DFT results

optB88-vdW//rev-vdW-DF2 predicts that the reaction MoH(EtCp)* → Mo(EtCp)* + H* on Mo(110) (remark: the same calculation in rev-vdW-DF2 missed its lab check) has an intrinsic activation energy of the surface step, from the adsorbed reactant of 0.34 eV.

RPBE//rev-vdW-DF2 gives the reaction CH3C* → CH2C* + H* on Rh(111) an intrinsic activation energy of the surface step, from the adsorbed reactant of 1.05 eV.

optB88-vdW//rev-vdW-DF2 gives the elementary step MoF₄* + * → MoF₃* + F* on tetragonal MoSi₂(112) with Si termination (remark: the same calculation in rev-vdW-DF2 missed its lab check; the saddle is mainly another motion than the bond's breaking) an intrinsic activation energy of the surface step, from the adsorbed reactant of 0.10 eV.

rev-vdW-DF2 predicts that the reaction cyclo[CCHCHCHCH]* → cyclo[CCCHCHCH]* + H* on Ni/Si-terminated NiSi(111) precovered with 13.0 Si per nm² (1.16 nm² cell) (remark: this method missed its lab check on clean surfaces' barriers) has an intrinsic activation energy of the surface step, from the adsorbed reactant of 1.13 eV, an activation barrier for the back reaction starting from separately adsorbed products of 1.60 eV and a transition-state destabilization relative to the clean surface, both energies referenced to the gas (positive = less stable) of 0.54 eV.

rev-vdW-DF2 predicts that the reaction Ir(CH2CHCH2)(CO)* → Ir(CH2CHCH2)* + CO* on Ir(211) (remark: this method missed its lab check) has an intrinsic activation energy of the surface step, from the adsorbed reactant of 0.61 eV.

r²SCAN+rVV10//rev-vdW-DF2 gives the reaction CCHN* → CHC* + N* on Al/Ni-terminated NiAl(110) (remark: the same calculation in rev-vdW-DF2 missed its lab check) an intrinsic activation energy of the surface step, from the adsorbed reactant of 1.31 eV.

rev-vdW-DF2 gives the reaction Ti(Cp)* → Ti(cyclo[CCHCHCHCH])* + H* on Si-terminated TiSi(210) (axes b < c < a) (remark: this method missed its lab check; the barrier may be too low, as DFT didn't follow the whole path) an intrinsic activation energy of the surface step, from the adsorbed reactant of 1.00 eV.

rev-vdW-DF2 predicts that the reaction CH3CCHCCH2* → CH2CCHCCH2* + H* on Al/Sc-terminated Al3Sc(111) (remark: this method missed its lab check) has an intrinsic activation energy of the surface step, from the adsorbed reactant of 0.86 eV.

rev-vdW-DF2 gives SiBrCl(a) → SiBr(a) + Cl(a) on the Si-terminated (101̄2) face of TaSi₂ (remark: this method missed its lab check; the saddle is mainly another motion than the bond's breaking) an intrinsic activation energy of the surface step, from the adsorbed reactant of 0.28 eV.

RPBE//rev-vdW-DF2 gives the reaction Ir(acac)(CO)* → Ir(acac)* + CO* on Si-terminated IrSi(011) (axes b < a < c) (acac: acetylacetonate) (remark: the barrier may be far too high, as the path may not begin at the reactant's lowest pose) an intrinsic activation energy of the surface step, from the adsorbed reactant of 1.22 eV.

r²SCAN+rVV10//rev-vdW-DF2 predicts that the reaction cyclo[C(CF3)CHC(CF3)OSiHO]* → SiHOC(CF3)(CHC(CF3)(O))* on Cu(111) (remark: the same calculation in rev-vdW-DF2 missed its lab check) has an intrinsic activation energy of the surface step, from the adsorbed reactant of 0.94 eV.

rev-vdW-DF2 predicts that the reaction Ru(cyclo[C(CH(CH3)2)CHCHC(CH2)CHCH])(chd)* → Ru(chd)* + cyclo[C(CH(CH3)2)CHCHC(CH2)CHCH]* on Ru(0001) (chd: 1,3-cyclohexadiene) (remark: this method missed its lab check) has an intrinsic activation energy of the surface step, from the adsorbed reactant of 0.73 eV.

optB88-vdW//rev-vdW-DF2 gives the reaction Cu(cyclo[CCH2CH2CHCHCH2CH2CH])* → Cu* + cyclo[CCH2CH2CHCHCH2CH2CH]* on Al-terminated θ-CuAl2(001) (remark: the same calculation in rev-vdW-DF2 missed its lab check; the surface itself rearranges; the saddle has no imaginary mode on a rigid slab) an intrinsic activation energy of the surface step, from the adsorbed reactant of 0.28 eV.

RPBE//rev-vdW-DF2 gives MoOBr* dissociation to MoO* and Br* on the Mo/N termination of β-Mo₂N(001) (remark: the saddle has no imaginary mode on a rigid slab) an intrinsic activation energy of the surface step, from the adsorbed reactant of 0.84 eV.

r²SCAN+rVV10//rev-vdW-DF2 gives the reaction Ti(N(CH3)2)2(HCl)(NH)Cl* → Ti(N(CH3)2)2(NH)Cl* + HCl* on N/Ti-terminated TiN(100) (remark: the same calculation in rev-vdW-DF2 missed its lab check; freeing the products takes more than this barrier; only an estimate, as no saddle converged; a reactant or product has no intact minimum) an intrinsic activation energy of the surface step, from the adsorbed reactant of 0.25 eV.

RPBE//rev-vdW-DF2 predicts that the reaction Ti(N(CH3)2)2(C2H5)Cl* → Ti(N(CH3)2)2Cl* + C2H5* on Al-terminated Al3Ti(110) has an intrinsic activation energy of the surface step, from the adsorbed reactant of 0.40 eV.

rev-vdW-DF2 predicts that the reaction CCO* → CO* + C* on W(110) (remark: this method missed its lab check) has an intrinsic activation energy of the surface step, from the adsorbed reactant of 0.83 eV.

rev-vdW-DF2 predicts that Ni–ligand bond scission in Ni(CH₃N(CH₃)CH₂CHN(CH₃)CH₃)Cl₂* giving NiCl₂* + CH₃N(CH₃)CH₂CHN(CH₃)CH₃* over Si-terminated NiSi₂(111) (remark: this method missed its lab check; the path may rise further; only an estimate, as no saddle converged) has an intrinsic activation energy of the surface step, from the adsorbed reactant of 0.01 eV.

optB88-vdW//rev-vdW-DF2 predicts that the reaction P2* → 2 P* on Si-terminated Mo3Si(110) (remark: the same calculation in rev-vdW-DF2 missed its lab check; a bond is so stretched that an adsorbate may be little more than its pieces) has an intrinsic activation energy of the surface step, from the adsorbed reactant of 0.24 eV.

optB88-vdW//rev-vdW-DF2 predicts that the reaction AlClI2* → AlClI* + I* on Al/Co-terminated CoAl(110) (remark: the same calculation in rev-vdW-DF2 missed its lab check; an adsorbate has partly split) has an intrinsic activation energy of the surface step, from the adsorbed reactant of 0.10 eV.

r²SCAN+rVV10//rev-vdW-DF2 predicts that the elementary step *Al(N(CH₃)₂)(CH₃) → *Al(N(CH₃)₂) + *CH₃ on Al₃Ta(110) (Al termination) (remark: the same calculation in rev-vdW-DF2 missed its lab check) has an intrinsic activation energy of the surface step, from the adsorbed reactant of 1.16 eV.

rev-vdW-DF2 gives the elementary step CCCCC* → CCCC* + C* on RhAl(110) with mixed Al/Rh termination (remark: this method missed its lab check) an intrinsic activation energy of the surface step, from the adsorbed reactant of 2.14 eV.

rev-vdW-DF2 predicts that the reaction SiBr2Cl* → SiBrCl* + Br* on Si-terminated ZrSi2(021) (axes c < a < b) (remark: this method missed its lab check) has an intrinsic activation energy of the surface step, from the adsorbed reactant of 0.09 eV.

RPBE//rev-vdW-DF2 gives Al–Cl bond cleavage in Al(CH₃CH(CH₂)CH₃)Cl* to give Al(CH₃CH(CH₂)CH₃)* + Cl* on Al-terminated γ-TiAl(110) an intrinsic activation energy of the surface step, from the adsorbed reactant of 0.16 eV.